First-principles data

ωB97M-V//ωB97X-D3(BJ) gives gaseous Rh(C2H4)⁻ (anion of: (ethylene)rhodium) (remark: spin-contaminated) a GS spin multiplicity of 1. ωB97M-V//ωB97X-D3(BJ) gives gaseous RhHCl3I (remark: a species has a lower, rearranged form) a GS spin multiplicity of 3. ωB97M-V//ωB97X-D3(BJ) gives gaseous Mo(O)MeCl (name: chloro(methyl)oxomolybdenum) a GS spin multiplicity of 3. ωB97M-V//ωB97X-D3(BJ) predicts that gaseous W(CO)(N2) (name: carbonyl(dinitrogen)tungsten) (remark: a ground state's spin is unsure) has a GS spin multiplicity of 5. ωB97M-V//PBE0-D3(BJ) gives gaseous Ru(iPr-fmd)3 (iPr-fmd: N,N'-diisopropylformamidinato) a multiplicity of the most stable spin state of 2. ωB97M-V//ωB97X-D3(BJ) gives gaseous SnHMe (name: hydrido(methyl)tin) a GS spin multiplicity of 1. ωB97M-V//ωB97X-D3(BJ) gives gaseous PtCl2(CO) (name: carbonyldichloroplatinum) a GS spin multiplicity of 1. ωB97M-V//ωB97X-D3(BJ) gives gaseous PtF4 (name: platinum tetrafluoride) a GS spin multiplicity of 3.